Computed values

crystal; case; method; remark; Maxwellian-averaged ionization rate coefficient at an electron temperature of 2 eV [m³/s]; Maxwellian-averaged ionization rate coefficient at an electron temperature of 3 eV [m³/s]; Maxwellian-averaged ionization rate coefficient at an electron temperature of 5 eV [m³/s]; Maxwellian-averaged ionization rate coefficient at an electron temperature of 10 eV [m³/s]
gaseous Ti(NMe2)(OH)2; name: (dimethylamido)dihydroxotitanium; binary-encounter-Bethe (BEB) theory on Hartree-Fock orbitals with an ωB97M-V threshold; "not checked against measurements; Hartree-Fock's electronic state may differ from DFT's"; 6.2e-16; 3.6e-15; 2e-14; 9.9e-14
gaseous ScI2; name: scandium diiodide; binary-encounter-Bethe (BEB) theory on Hartree-Fock orbitals with an ωB97M-V threshold; "not checked against measurements; its ionization threshold is unsure; Hartree-Fock's electronic state may differ from DFT's; may be too high, from the shift of the highest orbital"; 2.5e-15; 1.3e-14; 5.5e-14; 1.9e-13
gaseous AsH(tBu); name: (tert-butyl)hydridoarsenic; binary-encounter-Bethe (BEB) theory on Hartree-Fock orbitals with an ωB97M-V threshold; not checked against measurements; 5.5e-16; 3.8e-15; 2.2e-14; 1.1e-13
gaseous MoHCl4; name: tetrachlorohydridomolybdenum; binary-encounter-Bethe (BEB) theory on Hartree-Fock orbitals with an ωB97M-V threshold; "not checked against measurements; Hartree-Fock's electronic state may differ from DFT's"; 2.4e-16; 2.4e-15; 1.8e-14; 1.1e-13